DFT results

InGaZnO₄ (IGZO), recoiling O atom, layered, ordered Ga/Zn sites, lattice constants b < a < c, 2 Ga + 2 Zn neighbours, 182 atoms, T = 0 K, PKA direction [0.08 1 0.03], 40° from the nearest bond direction, impact parameter 0.6 Å on the O atom 3.2 Å along the path, single run with E_PKA = 17.2 eV by r2SCAN meta-GGA (remark: not checked against measurements) => energy stored in the relaxed damage 5.82 eV
HfO₂ (hafnium oxide), recoiling Hf atom, baddeleyite-type monoclinic phase, a < b < c, β = 99°, 7 O neighbours, 192 atoms at 0 K, PKA launched ≈3° from [010], at 38° to the closest bond vector, impact parameter 1.3 Å to the O atom 1.6 Å along the path, one run with a 42.8 eV PKA by RPBE on r2SCAN geometries (remark: not checked against measurements) => energy stored in the relaxed damage 12.77 eV
ordered In₀.₅Ga₀.₅As, recoiling Ga atom, CuAu-ordered zinc blende, PKA bonded to 4 As, 144-atom supercell, 0 K, recoil ≈3° off [111], 5° from the nearest bond direction, impact parameter 0.2 Å to the As atom 2.5 Å ahead, single trajectory at E_PKA = 13.1 eV by PBEsol on r2SCAN geometries (remark: not checked against measurements) => energy stored in the relaxed damage 3.06 eV
InP (indium phosphide) (space group F4̄3m, no. 216), recoiling In atom, PKA coordinated by 4 P, 144-atom supercell, 0 K, recoil direction [-1 -0.72 0.65], 11° from the direction to a bonded neighbor, impact parameter 0.5 Å with the P atom 2.5 Å ahead, single trajectory, PKA energy 17.2 eV by PBEsol on r2SCAN geometries (remark: not checked against measurements) => energy stored in the relaxed damage 5.36 eV
Si2N2O, recoiling O atom, sinoite structure, axes c < b < a, bonded to 2 Si, 200-atom cell at 0 K, kicked along [-0.15 1 0.99], 64° from pointing at a bonded neighbour, on a line that passes 0.7 Å from the O atom 3.3 Å ahead, one trajectory after a recoil of 15.7 eV by PBEsol on r2SCAN geometries (remark: not checked against measurements) => energy stored in the relaxed damage 7.70 eV
GaN (gallium nitride) (space group P6₃mc, no. 186), recoiling N atom, wurtzite (B4), 4-fold coordinated by Ga, 192-atom box at 0 K, initial momentum tilted about 3° from [112̄0] and 38° from the bond vector toward a neighbor, with the N atom 3.2 Å ahead lying 0.2 Å off the recoil axis, one simulation with 15.7 eV transferred to the struck atom by PBEsol on r2SCAN geometries (remark: not checked against measurements) => energy stored in the relaxed damage 6.75 eV
AlF₃ (aluminum fluoride), recoiling F atom, 176-atom α-AlF₃ supercell at 0 K, knock-on atom bonded to 2 Al, direction [-0.58 -0.37 0.94 1], angle to nearest bond 82°, miss distance 0.9 Å at the F atom 2.8 Å ahead, single MD run after a 18.8 eV kick by PBEsol on r2SCAN geometries (remark: not checked against measurements) => energy stored in the relaxed damage 5.18 eV
Sb₂Te₃ (antimony telluride), recoiling Sb atom, tetradymite, 6 Te neighbours, 140 atoms, 0 K, r2SCAN+rVV10 lattice, kick direction [-1 0.39 0.61 0.14], 19° off the nearest bond, impact parameter 1.0 Å at the Te atom 2.8 Å downstream, one simulation after a 20.6 eV kick by HSE06 on r2SCAN geometries (remark: not checked against measurements) => energy stored in the relaxed damage 1.02 eV
WSe₂ (tungsten diselenide), recoiling Se atom, 2H polytype, bonded to 3 W, 168-atom cell at 0 K, r2SCAN+rVV10 lattice, recoil about 3° off [112̄0] and 47° from a bonded neighbour, impact parameter 0.2 Å to the Se atom 3.3 Å ahead, single trajectory at 29.7 eV recoil energy by HSE06 on r2SCAN geometries (remark: not checked against measurements) => energy stored in the relaxed damage 6.86 eV
AlAs (aluminum arsenide) (space group F4̄3m, no. 216), recoiling As atom, PKA coordinated by 4 Al, 144-atom supercell, 0 K, recoil direction [0.32 -0.48 1], 26° from the direction to a bonded neighbor, impact parameter 1.1 Å with the Al atom 2.2 Å ahead, single trajectory, PKA energy 18.8 eV by r2SCAN meta-GGA (remark: not checked against measurements) => energy stored in the relaxed damage 5.43 eV
SiO₂ (silica), recoiling Si atom, 180-atom α-quartz-type supercell at 0 K, primary knock-on atom with 4 bonded O neighbors, impulse tilted approx. 3° from [101̄0] and 50° from the direction toward one of them, O atom at forward distance 4.0 Å and perpendicular distance 1.0 Å by r2SCAN molecular dynamics (remark: not checked against measurements) => energy stored in the relaxed damage (after a recoil of 35.7 eV) 6.28 eV, energy stored in the relaxed damage (after a recoil of 42.8 eV) 6.31 eV, energy stored in the relaxed damage (after a recoil of 51.4 eV) 9.72 eV, energy stored in the relaxed damage (after a recoil of 56.3 eV) 9.46 eV, energy stored in the relaxed damage (after a recoil of 61.6 eV) 13.94 eV
GaP (gallium phosphide) (space group F4̄3m, no. 216), recoiling Ga atom, single 9.95 eV recoil event, 4 P nearest neighbours, 144-atom supercell at 0 K, initial velocity ~3° from [1̄1̄1̄] and 68° from the vector to one of those neighbours, aimed to miss the P atom 4.0 Å ahead by 2.1 Å by r2SCAN meta-GGA (remark: not checked against measurements) => energy stored in the relaxed damage 6.43 eV